[r²SCAN] Sm5Ge3C (P63/mcm): EFG V_zz (Ge) = 10.1 ×10²¹ V/m², η_Q(Ge) = 0.17, size of the Ge NMR quadrupolar coupling C_Q = 47.7 MHz, maximum germanium nuclear quadrupole resonance (NQR) frequency = 7.94 MHz, EFG V_zz (C) = -1.23 ×10²¹ V/m², η_Q(C) = 0.00
[r²SCAN] Mg₆GaSn₂ (Immm, #71): EFG V_zz (Ga) = 1.81 ×10²¹ V/m², η_Q(Ga) = 0.73, size of the Ga NMR quadrupolar coupling C_Q = 7.48 MHz, maximum gallium nuclear quadrupole resonance (NQR) frequency = 4.06 MHz, EFG V_zz (Sn) = -1.92 ×10²¹ V/m², η_Q(Sn) = 0.39
[r2SCAN+rVV10] C₁₁H₁₂N₂O₃S (P-1, #2): EFG V_zz (S) = 20.8 ×10²¹ V/m², η_Q(S) = 0.70, size of the S NMR quadrupolar coupling C_Q = 34.9 MHz, maximum sulfur nuclear quadrupole resonance (NQR) frequency = 18.8 MHz
[r2SCAN+U] Hg₄NiF₁₀ (C2/m, #12): EFG V_zz (Ni) = 8.42 ×10²¹ V/m², η_Q(Ni) = 0.66, size of the Ni NMR quadrupolar coupling C_Q = 33.0 MHz, maximum nickel nuclear quadrupole resonance (NQR) frequency = 17.7 MHz
[r²SCAN] La₄CuSn₈ (Pmm2, #25): EFG V_zz (Cu) = 0.53 ×10²¹ V/m², η_Q(Cu) = 0.01, size of the Cu NMR quadrupolar coupling C_Q = 2.83 MHz, maximum copper nuclear quadrupole resonance (NQR) frequency = 1.41 MHz
[r2SCAN+rVV10] C₁₉H₁₃BF₂N₂O₂ (Cc, #9): EFG V_zz (B) = -0.29 ×10²¹ V/m², η_Q(B) = 0.71, size of the B NMR quadrupolar coupling C_Q = 0.282 MHz, maximum boron nuclear quadrupole resonance (NQR) frequency = 0.152 MHz
[r2SCAN+rVV10] TiTaTe₄ (P-3m1, #164): EFG V_zz (Ti) = -2.96 ×10²¹ V/m², η_Q(Ti) = 0.00, size of the Ti NMR quadrupolar coupling C_Q = 17.7 MHz, maximum titanium nuclear quadrupole resonance (NQR) frequency = 3.79 MHz, EFG V_zz (Ta) = -20.3 ×10²¹ V/m², η_Q(Ta) = 0.00
[r²SCAN] YTaN2 (R-3m): EFG V_zz (Y) = -3.78 ×10²¹ V/m², η_Q(Y) = 0.00, EFG V_zz (Ta) = -2.74 ×10²¹ V/m², η_Q(Ta) = 0.00, size of the Ta NMR quadrupolar coupling C_Q = 210 MHz, maximum tantalum nuclear quadrupole resonance (NQR) frequency = 45.1 MHz